Compound, Space group, Case, Functional, Remark, Result
Pt₈Ni, I4/mmm, "(100) facet, thickness t = 4.1 Å", GAM, doubtful: it includes the strain energy of another functional's geometry, specific surface energy 1.8 J m⁻²
V3W5, Im-3m, -, DFT (r2SCAN), -, density of states within about 0.4 eV of the Fermi energy 0.623 states/eV per atom
Ag₁₄GaSn, Amm2, "neutral Ag-site vacancy (site 5 of 7), 32-atom cell, chemical potentials of the pure elements", vdW-DF-cx, doubtful: it includes the strain energy of another functional's geometry, defect formation energy 1.4 eV
BaAl₂Sn₂, P4/nmm, "(100) facet, thickness t = 10.1 Å", DFT (r2SCAN), -, specific surface energy 0.5 J m⁻²